Calculated properties

1. Na3AgO2 (Ibam): DFT-r2SCAN (remark: no self-trapped carrier was found) energy gain upon hole self-trapping 0.00 eV
2. Na6ZnS4 (P6_3mc): r2SCAN (on a learned potential's structures, which DFT didn't relax again where its forces were small, with any size correction from that potential's own relaxations) 3D Na vacancy migration barrier 0.24 eV
3. RaBaO2 (P4/mmm): DFT-r2SCAN formation energy -2.63 eV per atom
4. +0.27%-strained Si containing 5×10¹⁶ Ga atoms/cm³: VASP (r2SCAN) (remark: the next with an even envelope) energy separation to the next level 19.7 meV
5. LiZn2AlSe4 (I-4), neutral Al-site vacancy: DFT-r2SCAN vacancy-induced change in total magnetic moment 1 Bohr magnetons
6. H|Si5|NC at +1.5% strain with 12×10¹² electrons per cm²: VASP (PBE, rigid bands) electric-field-induced band gap shift -94 meV, applied gate voltage 1.69 V, CET 1.84 nm
7. Nb-doped (10^20.6 cm⁻³) WS2 alloyed with 5% MoS2 and grown at 900 °C with an anion share of 0.7: VASP (PBEsol with hybrid band edges) (remark: in holes, at the solubility limit) log10 of the doping limit in cm⁻³ 19.76
8. ThCo2Si2 (I4/mmm): DFT-r2SCAN cell volume per atom 15.7 Å³ per atom
9. Ba2PtHg (Fm-3m), (100) surface: DFT-r2SCAN surface energy γ 0.46 J/m²
10. NiAs-type IrSb(10-10) surface: DFT-PBE surface energy γ 0.84 J/m²
11. Si-doped (10^17.5 cm⁻³) BAs alloyed with 50% BP and grown at 900 °C with an anion share of 0: our DFT code (r2SCAN) log10 hole carrier concentration (cm-3) 17.40, acceptor binding energy 0.0608 eV, supersaturation (μ − μ_sat) -0.575 eV
12. PbCd(BO3)2 (R-3): r2SCAN+rVV10 formation energy -1.94 eV per atom